LAK on r2SCAN geometries run on a-InGaZnO₄ model prepared by cooling at 3 K/ps, In atom (bonded to 5 O; 2.86 Å from the defect) at interstitial H (charge -1; as H on metal; nearest metals Zn at 1.6 Å, Zn at 1.7 Å, Ga at 2.7 Å, In at 2.9 Å and In at 3.3 Å) (remark: such values missed their lab check, which had only other elements; a learned potential made the glass; usually not the lowest form at this charge) finished: quadrupole coupling constant C_Q of ¹¹⁵In = 301 MHz
r2SCAN with semicore states run on amorphous multicomponent oxide with In, Ga and Zn cations in a mole ratio of 5:1:3, In atom (bonded to 5 O at 2.10 to 2.21 Å), defect-free, quenched sample 2 (remark: such values missed their lab check, which had only other elements; a learned potential made the glass) finished: quadrupole coupling constant C_Q of ¹¹⁵In = -199 MHz
ωB97M-V//ωB97X-D3(BJ) run on the gas-phase dissociation W(CO)3(N2)⁺ → W(CO)3 + N2⁺ (remark: not checked against measurements; far from the other functionals) finished: dissociation energy at 0 K = 9.30 eV
HSE run on SiO₂/Si(110) interface, Si atom (bonded to 3 O at 1.60 to 1.65 Å and 1 Si at 2.31 Å; 1.3 Å from the defect's centre; 2.1 Å into the amorphous SiO2 from the interface) at an O vacancy (charge 0; 2.5 Å into the amorphous SiO2 from the interface) in a stack (remark: one small model of the interface) finished: ground-state IAO charge of Si = 1.37 e
RPBE on r2SCAN+rVV10 geometries run on ferroelectric orthorhombic (Pca2_1) Hf₀.₅Zr₀.₅O₂(111) sandwiched between short-circuited Pt(111) electrodes, 6 cation planes thick, ordered alloy, fcc Pt strained to fit the film, abrupt single-domain model, polarization counted from cubic fluorite (remark: not checked against measurements; an electrode reconstructed) finished: out-of-plane electric field in the film (negative when opposite to the polarization) = 0.1 MV/cm
unimolecular rate theory on ωB97M-V//PBE0-D3(BJ) run on gaseous Ta((CH3)3CN)(N(CH3)2)3, 10 Pa in 100 Pa of N2 (remark: this method missed its lab check on main-group rates) finished: log₁₀ of the overall single-step unimolecular decomposition rate (s⁻¹) at 100 °C = -13.2, log₁₀ of the overall single-step unimolecular decomposition rate (s⁻¹) at 200 °C = -7.6, log₁₀ of the overall single-step unimolecular decomposition rate (s⁻¹) at 300 °C = -3.8, log₁₀ of the overall single-step unimolecular decomposition rate (s⁻¹) at 400 °C = -0.8, temperature at which the overall one-step unimolecular dissociation rate reaches 0.01 s⁻¹ = 355 °C
HSE06 on r2SCAN+rVV10 geometries run on monoclinic ZrO₂ (P21/c) alloyed with Al and Ta at 6.25% and 6.25% of the metal sites, respectively, stress-free, one quasi-random Zr28Al2Ta2O64 cell (remark: not checked against measurements) finished: calculated electronic band gap (counting any defect levels) = 5.1 eV
rev-vdW-DF2 run on clean Ru(0001), band of the up-and-down vibration of H bonded to three Ru (one mode per cell) at the reacting site before the step Et* + H* → C2H6 (earlier: C2H6 dissociates at a bond to H), 1.0 nm² cell (remark: not checked against measurements) finished: IR intensity per cell with the field normal to the surface = 0.1 km/mol
ωB97M-V//ωB97X-D3(BJ) run on gas-phase dissociative electron attachment e⁻ + Pt(MeCp) → Pt⁻ + MeCp (remark: not checked against measurements) finished: thermochemical onset at 0 K = 0.60 eV
PBEsol ΔSCF on r2SCAN+rVV10 geometries run on clean Rh(111), C atom (in C4H9S; bonded to 2 H and 2 C; one of 2 alike) of reacted BuSH (split into C4H9S (on Rh) and H (on Rh)), coverage 1.01 per nm² (remark: not checked against measurements; other products may be lower) finished: core-level C 1s binding-energy shift (relative to C bonded to 2 H and 2 C in gaseous BuSH, 1.52 and 1.53 Å from its heavy neighbours, after adding the adsorbate-free surface's work function) = -1.13 eV
transition-state theory on r2SCAN+rVV10 run on bare W(110), reaction AlCl3 → AlCl2* + Cl*, 1.13 nm² cell, gas at 10 Pa (remark: this method missed its lab check on sticking probabilities; an upper limit; no saddle was found) finished: log10 of net reaction events per site per second at 150 °C, disregarding competing reactions = 4.3, log10 of net reaction events per site per second at 250 °C, disregarding competing reactions = 4.3, log10 of net reaction events per site per second at 350 °C, disregarding competing reactions = 4.3, log10 of net reaction events per site per second at 450 °C, disregarding competing reactions = 4.2
B3LYP-D4/C-PCM run on TS3 for H₃PO₄-assisted Si–N hydrolysis of Si(NH₂)₂F-NHSiH₃ (Si3N4 cluster model) in water, 3 further explicit waters, etchant at 1 mol/L, associative path; at this point: Si-O forms finished: length of the Si–N bond to the leaving group = 1.729 angstrom, imaginary-mode frequency νi (magnitude) = 70 cm^-1, Si-O distance (forming bond) = 2.965 angstrom, angle between the forming bond and the leaving-group bond = 169 degrees
rev-vdW-DF2 run on single Cu adatom on bare bixbyite In2O3(111), unreacted with the surface (remark: the same calculation in r2SCAN+rVV10 missed its lab check) finished: atomic binding energy to the surface, referenced to the atom in vacuum (positive if bound) = 2.69 eV
DD-PBE0 run on H_i in a-In-Ga-Zn-O (In:Ga:Zn = 1:2:1), 171-atom sample no. 2 (remark: a learned potential made the glass; not checked against measurements) finished: thermodynamic transition level (+1/-1) below EC (most favorable site per charge state, only hydride configurations at q = -1) = -0.36 eV, thermodynamic (+1/-1) level measured downwards from the conduction band minimum, with the site optimized separately for each charge state = -0.04 eV
DD-PBE0 on HSE06 geometries run on Si, vacancy complexed with oxygen at an interstitial site, charge +1, spin 1/2, about C2v symmetry, nucleus: Si with 4 Si at 2.36 to 2.37 Å, 5.76 Å from the atom with the most spin, mean of 2 alike (remark: the isotropic part lacks core polarization) finished: isotropic hyperfine interaction with the ²⁹Si nucleus = -9.12 MHz, anisotropic part b of the silicon-29 hyperfine interaction (where A∥ = a + 2b) = 0.36 MHz
r2SCAN on HSE06 geometries run on baddeleyite-type HfO₂, ruthenium atom occupying a hafnium lattice site, charge 0, spin 1, about C1 symmetry, nucleus: O with 1 Ru at 1.92 Å and 2 Hf at 2.07 to 2.16 Å, 1.92 Å from the atom with the most spin finished: ¹⁷O quadrupole coupling constant = -4.30 MHz, local spin population from Voronoi analysis = 0.115 electrons